Computed values

W on Hf's site next to interstitial O in monoclinic HfO2 (P21/c) (charge -1, spin 1/2, about C1 symmetry, nucleus: Hf with 8 O at 2.06 to 2.44 Å, 3.4 Å from the atom with the most spin) was studied in PBEsol on HSE06 geometries (remark: hardly checked against measurements for such a metal; the isotropic part lacks core polarization), where its ¹⁷⁷Hf isotropic hyperfine parameter a_iso equals 31.7 MHz and its dipolar ¹⁷⁷Hf hyperfine coupling constant T (A∥ = a_iso + 2T) equals 0.69 MHz.

Within r2SCAN with half a core hole, an O atom (neighbours Ga at 2.01 Å (which has 6 O), In at 2.14 Å (5 O), In at 2.19 Å (6 O)) in amorphous In-Ga-Zn-O (In:Ga:Zn = 4:1:1) (quenched sample #5, defects: none, rearranged to lower energy, broadening: 1 eV, energy calibration: measured ZnO peak) (remark: not checked against measurements; a learned potential made the glass) is found to have an O K-edge XAS peak cross-section (1st of 4 peaks) of 0.88 Mb, an O K-edge absorption cross section at the 2nd of 4 peaks of 0.79 Mb, an oxygen K-edge X-ray absorption cross section at peak 3 of 4 of 0.85 Mb and an O K-edge XAS peak cross-section (peak 4 of 4) of 0.44 Mb.

Within rev-vdW-DF2//r2SCAN+rVV10, the etch step (*Ge)2GeF2 + F(g) → (*Ge)GeF3 + *Ge• (F• breaking the Ge-Ge back bond; once the site has reacted with 1 F2) on Ge(111), with one F on each top Ge atom (1.25 nm² cell) (remark: not checked against measurements; an adsorbed atom starts beneath the surface; its electronic state is in doubt) is found to have a reaction energy from the separated reactants to the product of -3.45 eV.

GdScO3 crystallized in a perovskite lattice (film orientation: (110), biaxial strain: 0%, SG: P-1, axes: pseudocubic, a ≤ b) was studied in r2SCAN+rVV10 (remark: not checked against measurements), where its lattice parameter a equals 3.949 Å, its unit-cell edge length b equals 3.950 Å, its lattice constant c equals 3.949 Å, its volume per f.u. equals 61.56 Å³, its ⟨B–X–B⟩ angle (B = octahedral cation, X = bridging anion) equals 141.4 ° and its maximum absolute deviation of the lattice angles α, β, γ from 90° equals 1.4 °.

Within DFT (r2SCAN), chlorine incorporated in place of oxygen in a low-density amorphous InGaZnO4 network (mass density 5.53 g/cm³) (first shell of the O site before the defect is introduced: Ga at 1.86 Å, Zn at 1.96 Å, In at 2.11 Å) (remark: a learned potential made the glass; not checked against measurements; one site in one model) is found to have a Fermi level, counted upwards from the conduction band minimum, at which the ion takes two electrons and parts into a neutral O vacancy and a distant ion (charge +1) of 0.70 eV.

Within DD-r2SCAN, Ge_{Al}–Mg_{Al} in AlN (most stable configuration of each charge state) (remark: not checked against measurements) is found to have a relaxation volume at charge +1, Fermi level at the top of the valence band of 5.7 Å³, a ΔV_rel (q = +1, EF = EC) of 12.8 Å³, a formation energy shift per percent of tensile biaxial (001) strain, q = +1, at EF = EV of -59 meV/%, a dE_f/dε for uniaxial stress ∥ [100] (ε > 0 in tension, q = +1, EF = E_VBM, min. over orientations) of -23 meV/% and a max. dE_f/dε over orientations (uniaxial stress ∥ [100], tensile ε > 0, q = +1, EF = E_VBM) of -20 meV/%.

the transfer of one hydrogen atom from SiH3N(CH3)2* to the surface, leaving SiH2N(CH3)2*, on NiSi(111) (Ni/Si-terminated, 8.6 preadsorbed CO/nm²) (slab cell with a surface area of 1.16 nm²) was studied in harmonic transition-state theory on rev-vdW-DF2 (remark: this method missed its lab check on clean surfaces' barriers; the barrier may be too high, as the path starts above the reactants' lowest state; the surface itself rearranges; the layer rearranges into a higher form than its reference, and a lower one may exist; may be too fast, as any rise to the separated fragments isn't counted), where its log10 of the reactive sticking coefficient at 300 °C, neglecting site blocking by the layer equals -8.7.

gaseous IrOCl(CO)2 was studied in PBE0-D3(BJ)//ωB97X-D3(BJ) (remark: a ground state's spin is unsure; strong spin-orbit coupling is left out), where its singlet–triplet gap (ES − ET) equals 4.7 kJ/mol.